Calculated properties

1. dehydrated a-SiO2 (strained, exposed Si sites, 1.4 free OH nm⁻²), Si atom (bonded to 3 H and N) of intact adsorbed SiH3(NiPr2), coverage 0.69 × 10¹⁴ cm⁻²: r2SCAN ΔSCF on r2SCAN+rVV10 geometries (remark: not checked against measurements; one small patch, and a learned potential made the glass; the surface is metastable, as it has a lower form; at best metastable, as a reacted form is lower) chemical shift of the silicon 2p3/2 binding energy relative to silicon bound to 3 H and N in SiH3(NiPr2) vapour 0.92 eV, initial-state part of the Si 2p3/2 shift (relative to Si bonded to 3 H and N in gaseous SiH3(NiPr2)) 1.71 eV, final-state (screening) part of the Si 2p3/2 shift (relative to Si bonded to 3 H and N in gaseous SiH3(NiPr2)) -0.79 eV
2. unsupported 8-cation-layer HfO2 (011) slab cleaved from the monoclinic P21/c phase, 3 H2O adsorbed on each surface per 37 Å² cell: r2SCAN+rVV10 (remark: not checked against measurements) ⟨d_M–OH⟩ for surface μ_3-OH 2.28 angstrom, avg. OH Bader charge (at the surface, bound to 3 cations) -0.70 e, ⟨M–H2O⟩ bond length for surface H2O on 1 metal center 2.30 angstrom, average net charge from Bader analysis of surface H2O coordinated to 1 metal center 0.00 e
3. rhombohedral ZnInGaO4 (R3m, #160), point defect Ti_Ga, ordered cell, defect charge +1, defect density 1e20 cm⁻³, scattering by free carriers not included: HSE06 (partly with r2SCAN force constants) + T-matrix and Boltzmann transport (remark: the same calculation in r2SCAN missed its lab check on dopants that give free carriers; the defect's scattering is probably a little low; the real, disordered material conducts heat much less well) κ_L (⊥ c, 300 K) 27.4 W/(m·K), lattice thermal conductivity along the c axis at 300 K 19.2 W/(m·K)
4. AlH(Me-amd)* decomposition to AlH* and Me-amd* on Ru(0001), Me-amd: N,N'-dimethylacetamidinate: rev-vdW-DF2 (remark: this method missed its lab check) activation energy from the adsorbed reactant 0.60 eV